Computed values

Within HISS, the (11-20) surface of HCoO2 [R-3m] (11.4 Å film) is found to have an ionization potential (IP) of 7.16 eV. Within LDA, the (1 0 0) facet of Ga₅P₄Sb [I4̄] (film 17.6 angstroms in thickness) is found to have an ionization potential (IP) of 4.87 eV.